{"compound": "SiH3SiHSiH3–H bond-breaking step Si3H8* → SiH3SiHSiH3* + H* on Si-terminated Mo3Si(110) with 3.7 PF3 nm⁻² preadsorbed", "system": "slab area 1.35 × 10⁻¹⁴ cm² per cell", "method": "harmonic transition-state theory on optB88-vdW//rev-vdW-DF2", "remark": "the same calculation in rev-vdW-DF2 missed its lab check on clean surfaces' barriers; the layer rearranges into a higher form than its reference, and a lower one may exist; the barrier may be too high, as the path starts above the reactants' lowest state", "log10 of the rate constant of the forward reaction in s⁻¹ at 200 °C": 3.7, "log10 of the rate constant of the forward reaction in s⁻¹ at 300 °C": 5.3, "log10 of the rate constant of the forward reaction in s⁻¹ at 400 °C": 6.5, "log10 kb (s⁻¹ per site, unit coverages) at 300 °C": 2.4}
{"compound": "cubic yttria", "space_group": "Ia-3", "system": "Ni_Y center, 6-fold O-coordinated Y site, mean distance 2.28 Å, total magnetic moment 2 μB for q = -1 and 1 μB for q = -2, metastable configuration for q = -2", "method": "DD-r2SCAN", "remark": "one vibration describes it poorly; such values missed their lab check", "Huang–Rhys factor in charge state -1, starting from the geometry of charge state -2": 87, "ħΩ (charge -1, -1/-2 configuration coordinate) [meV]": 22, "ħΩ (charge -2, -1/-2 configuration coordinate) [meV]": 20}
{"compound": "the gas-phase protolysis VOCl3 + HI → VOCl2I + HCl", "method": "transition-state theory with Eckart tunneling on PW6B95-D3(BJ)//ωB97X-D3(BJ)", "remark": "the same calculation in ωB97M-V missed its lab check on rates", "log₁₀[k∞(100 °C)/(cm³ molec⁻¹ s⁻¹)]": -22.0, "log₁₀[k∞(200 °C)/(cm³ molec⁻¹ s⁻¹)]": -20.1, "log₁₀[k∞(300 °C)/(cm³ molec⁻¹ s⁻¹)]": -18.8, "log₁₀[k∞(400 °C)/(cm³ molec⁻¹ s⁻¹)]": -17.8}
{"compound": "amorphous HfOF2", "system": "reaction Hf* + 4 F* + 2 Ga(NMe2)3(g) → Hf vacancy + HfF2(NMe2)2(g) + 2 GaF(NMe2)2(g) at a top Hf atom (originally bonded to 6 F), 1.39 nm² cell", "method": "ωB97M-V//r2SCAN+rVV10", "remark": "r2SCAN+rVV10 missed its lab check on which materials etch; one site of one small amorphous model", "overall reaction energy, normalized per atom removed [eV]": 3.91}
{"compound": "Q³ α-cristobalite SiO2(101) surface (4.9 SiOH nm⁻²)", "system": "band of the bend of OH bonded to Si (mixed with the Si-O stretch of OH bonded to Si; motion of the slab's own bonds; 2 modes per cell) at the reacting site after the step O-HfI3* + H → O-HfI2* + HI (earlier: HfI4 binds at O-H and loses I as HI), computational cell 1.6 nm² in area", "method": "r2SCAN+rVV10", "remark": "not checked against measurements; the product may have lower forms", "surface-normal component of the infrared intensity per cell [km/mol]": 56}
{"compound": "a vacancy of Al at the 180° domain wall on (21-30) in wurtzite AlN", "system": "an IDB* with a kink every 2½ cells, whose step moves those kinks, charge -3, one defect per 123 Å² of wall", "method": "PBEsol on r2SCAN+rVV10 geometries", "remark": "not checked against measurements", "ΔE‡ for motion of the undefected domain wall, same area of wall [eV]": 1.397}
{"compound": "hydroxylated MgO(111) substrate with 13.1 × 10¹⁴ bridging OH groups/cm²", "system": "Cl atom (no bond to the surface; accepting 3 H bonds from O; one of 2 alike) of reacted SiH2Cl2 (split into SiH2 (on O) and 2 × Cl (with no bond to the surface)), surface coverage 1.09 nm⁻²", "method": "r2SCAN ΔSCF on r2SCAN+rVV10 geometries", "remark": "its lab check passed, but had no case like this; other products may be lower", "Cl 2p3/2 core ionization energy (relative to the vacuum level of the surface with no adsorbate, calibrated using one experimental peak) [eV]": 200.14}
{"compound": "bond scission of adsorbed BH2F that gives BHF* and H* on rhodium (100)", "method": "rev-vdW-DF2", "remark": "not checked against measurements", "reaction energy relative to isolated adsorbed species, without coadsorbate interactions [eV]": -1.42}
{"compound": "amorphous oxide of In and Ga in the atomic ratio 1:2", "system": "O atom (bonded to 2 In and 2 Ga; 3.95 Å from the defect) at interstitial H (charge -1; as a hydroxyl; nearest metals Ga at 2.4 Å, In at 2.6 Å, Ga at 2.7 Å, Ga at 2.8 Å and Ga at 3.1 Å)", "method": "DFT-r2SCAN", "remark": "such values missed their lab check; a learned potential made the glass; metals trap two of the electrons, and in HSE06 such forms are almost never as stable as charge +1; includes a lasting rearrangement of the glass", "C_Q(¹⁷O) [MHz]": -1.53, "ηQ": 0.88}
{"compound": "SiO2 on the polar planes of GaN", "system": "Ga atom (bonded to 1 H at 1.54 Å and 3 N at 1.96 to 2.01 Å; bonded to the added H; 0.6 Å into the GaN from the interface at the Ga face (0001) of GaN) at an O vacancy with added H (charge -1; 0.9 Å into the amorphous SiO2 from the interface at the Ga face (0001) of GaN) in a stack", "method": "PBEsol ΔSCF on HSE06 geometries", "remark": "atoms' shifts narrowly missed their lab check; one small model of the interface; atoms move off their sites", "Ga 2p CLS vs. the mean BE in the defect-free GaN interior [eV]": -0.85, "ΔE_init(Ga 2p) relative to the mean binding energy inside defect-free GaN [eV]": -0.90, "Ga 2p core-level shift due to final-state screening, measured from the interior average of the GaN with the defect absent [eV]": 0.05}
{"compound": "orthorhombic silicon carbodiimide nitride", "space_group": "Aea2", "system": "Cr_Si center", "method": "G0W0 from r2SCAN + r2SCAN relaxation energies", "remark": "less sure for a partly filled d or f shell; a charge may not be stable; the carriers may be the host's own; the host's gap may be too narrow; a doubtful quasiparticle; not converged with the cell's size; not checked against measurements", "(2+/+) CTL above the VBM [eV]": 0.49}
{"compound": "Cl diffusion along the Σ13 (431)[-111] symmetric tilt grain boundary in fcc Cu", "method": "DFT-PBEsol", "remark": "the same calculation in r2SCAN missed its lab check; may depend on the cell's width", "minimum activation energy over directions, referenced to bulk diffusion [eV]": -0.23, "difference between grain-boundary and bulk activation energies plus segregation energy (lowest-barrier direction) [eV]": -1.35}
{"compound": "CaF2 (111)", "system": "reaction Ca* + 2 F* + 2 Ga(NMe2)3(g) → Ca vacancy + Ca(NMe2)2(g) + 2 GaF(NMe2)2(g) at a top Ca atom (originally bonded to 7 F), periodic surface cell, 1.52 nm² in area", "method": "HSE06-D3(BJ)//r2SCAN+rVV10", "remark": "r2SCAN+rVV10 missed its lab check on which materials etch", "overall reaction energy, normalized per atom removed [eV]": 8.33}
{"compound": "amorphous Ga2O3", "system": "O atom (bonded to 3 Ga; 2.55 Å from the defect) at an O vacancy holding one H (charge -1; as H on metal; the missing O was bonded to 3 Ga; nearest metals Ga at 1.6 Å, Ga at 1.9 Å, Ga at 2.1 Å, Ga at 3.2 Å and Ga at 3.4 Å)", "method": "DFT-r2SCAN", "remark": "such values missed their lab check; a learned potential made the glass; metals trap two of the electrons", "C_Q(¹⁷O) [MHz]": 5.99, "ηQ": 0.47}
{"compound": "adsorbate-free m-HfO2(001)", "system": "etch step SF6(g) → 2 F (each on 2 Hf) + SF4 (on 1 O), with the surface's O-Hf formed, and Hf-O parted (SF6 breaking its S-F bond), periodic surface cell, 1.06 nm² in area", "method": "RPBE//r2SCAN+rVV10", "remark": "not checked against measurements; the surface is metastable, as it has a lower form", "Ea from the adsorbed state [eV]": 0.87, "apparent activation barrier relative to the separated reactants [eV]": 1.27, "Eb,rev [eV]": 3.48, "max_(i<j) (Ej − Ei) along the reaction path [eV]": 1.27}
{"compound": "RuCl4(ads) → RuCl3(ads) + Cl(ads) on Ru(0001) at a H precoverage of 11.8 nm⁻²", "system": "slab area 1.02 × 10⁻¹⁴ cm² per cell", "method": "harmonic transition-state theory on r2SCAN+rVV10//rev-vdW-DF2", "remark": "the same calculation in rev-vdW-DF2 missed its lab check on clean surfaces' barriers; may be too fast, as any rise to the separated fragments isn't counted; may be bound too weakly, as this method favours another spin", "log10 of the rate constant of the forward reaction in s⁻¹ at 200 °C": 8.7, "log10 of the rate constant of the forward reaction in s⁻¹ at 300 °C": 9.5, "log10 of the rate constant of the forward reaction in s⁻¹ at 400 °C": 10.0, "log10 of the unblocked reaction probability per gas-surface encounter at 300 °C (no blocking by the layer)": 0.0}